DFT results

1. wurtz-stannite Li2CdGeO4: GGA-PBEsol theoretical widest gap near the Fermi level 2.477 eV, theoretical gap between filled and empty levels 2.477 eV
2. InSnI3 (indium tin iodide) [Cmcm], S_I center (site 2 of 2), 1-in-18 replacement: HSE lattice constant a 4.579 Å, lattice constant b 15.22 Å, lattice constant c 11.85 Å, mean distance from the doped site to its 4 nearest neighbours 2.954 Å, change in volume per atom 0.027 %
3. Cs2CaClI3 (010) [Immm], 9.1 Å thick film: r²SCAN surface energy 0.2 J/m2
4. InAl5PAs5 [P3m1], V_In⁰ center, periodic cell with 48 atoms: SCAN+rVV10 (remark: doubtful: the moment doesn't fit the electron count, so bands are partly filled on this k-mesh) net spin moment of the cell 1.172 μB, largest spin moment on one atom 0.320 μB
5. ε-FeSi-type NiSi, Be_Si center, 1-in-16 replacement: GGA-PBEsol density of states within about 0.4 eV of the Fermi level 0.319 states/eV per atom
6. ThNAt [P4/nmm], two-dimensional structure, 1 layer thick: r²SCAN+D3(BJ) ionization energy 5.9 eV
7. Cu-Ni-In compound CuNi5In2 [Amm2]: GGA-PBEsol formation energy -0.1 eV/atom
8. Cd5Hg3Se6Te2 [P1], Hg_i⁰ center, 32-atom supercell, elemental reference states: optB86b-vdW (remark: doubtful: it includes the strain energy of another functional's geometry) formation energy 1.6 eV
9. BeAg2SiSe4 [I-4]: PET-OMat-S (machine-learned potential) elastic constant C44 22.42 GPa, Poisson's ratio (Hill average) 0.341, longitudinal speed of sound in a polycrystal 4.000 km/s, transverse speed of sound in a polycrystal 1.966 km/s, elastic Debye temperature 231.5 K
10. NbV3Te8 [R-3m]: rVV10 volume 27 Å³/atom
11. InTeS (110) [Cmcm], 11.3 Å thick film: HSE12s+SOC theoretical band gap 0.0 eV
12. Cu-Zn compound Cu4Zn3 [R-3], Al_Zn center, 1-in-12 replacement: r²SCAN substitution energy -0.4 eV
13. In2Ga4P3Sb3 [P3m1]: optPBE-vdW theoretical gap between filled and empty levels 0.000 eV
14. FrKCl2 (francium potassium chloride) [R-3m]: GGA-PBEsol lowest optical phonon at the zone centre (negative if imaginary) 60.82 cm⁻¹, mean electronic relative permittivity 2.554, long-wavelength refractive index (mean over directions) 1.598, birefringence (extraordinary less ordinary index) 0.006
15. Fe-Pt-Pd-Ni compound Fe2PtPdNi2 [P4/mmm], (110)-oriented surface, 7.4 Å thick film: WC net magnetic moment 1.3 μB/atom
16. Rb2CuAuI2Br4 [Fmmm]: TPSS (remark: doubtful: it includes the strain energy of another functional's geometry) formation energy -0.9 eV/atom
17. Sr2CaO3 (strontium calcium oxide) [P-3m1], Rb_Sr center, 1-in-8 replacement: LDA (remark: doubtful: it includes the strain energy of another functional's geometry) substitution energy 5.0 eV
18. InSc3O6 (indium scandium oxide) [Cm]: r²SCAN lattice constant a 11.94 Å, lattice constant b 3.192 Å, lattice constant c 6.813 Å, density 4.617 g/cm³, mean distance to the nearest neighbour 2.050 Å, β of the conventional cell 106.8 °
19. eulytite (Bi4Si3O12), Co_Si center, 1-in-6 replacement: DD-r²SCANH theoretical gap between filled and empty levels 3.373 eV, net spin moment of the cell 5 μB, largest spin moment on one atom 3.299 μB
20. Ti-V-Ga compound Ti5VGa6 [Immm]: HSE (remark: doubtful: it includes the strain energy of another functional's geometry) formation energy -0.5 eV/atom
21. HfTiV2O8 (hafnium titanium vanadium oxide) [Cmmm]: BEEF-vdW (remark: doubtful: it includes the strain energy of another functional's geometry) formation energy -2.8 eV/atom
22. Zn2SiO4 (101) [I-42m], 4.0 Å thick film: HSE12 theoretical smallest direct gap 5.172 eV; vs measured: bulk Zn2SiO4 (willemite, R-3): band gap = 5.4 eV
23. ZnHg2BiI3 (zinc mercury bismuth iodide) [Pm]: GGA-PBEsol volume 40 Å³/atom
24. Ru-Ir-Ni-Al compound RuIrNi2Al4 [R-3m], Pt_Ir center, 1-in-4 replacement: optB88-vdW density of states within about 0.4 eV of the Fermi level 0.480 states/eV per atom
25. Hf6MnAs2 (hafnium manganese arsenide) [P31m], V_Hf⁰ center (14-fold site), periodic cell with 27 atoms: HSE density of states within about 0.4 eV of the Fermi level 0.462 states/eV per atom, spin polarisation near the Fermi level 3.41 %, net spin moment of the cell 7.904 μB, largest spin moment on one atom 3.501 μB
26. RaB2PbO6 [R-3], neutral H interstitial, 40-atom cell: rVV10 net spin moment of the cell 1 μB, largest spin moment on one atom 0.344 μB
27. Ti2Ni [Fd-3m], Sn substituting for Ni, 1 in 8: r²SCAN+rVV10 substitution energy 0.3 eV
28. CdSiSbAs [I212121]: SevenNet-l3i5 (machine-learned potential) transverse speed of sound in a polycrystal 1.739 km/s, elastic Debye temperature 191.8 K
29. V-Rh compound VRh3 [P63/mmc]: HSE theoretical band gap 0.0 eV
30. Nb-Ni compound NbNi4 [Imma]: r²SCAN formation energy -0.2 eV/atom
31. Sn6GaGe8C3 [P1], intermediate pair configuration: r²SCAN (remark: doubtful) interaction energy of the pair (negative for attraction) 0.004 eV
32. CdHgS2 [Pna21]: LDA (remark: doubtful: the gap is so narrow that the bands may be crossed or inverted) theoretical smallest direct gap 0.119 eV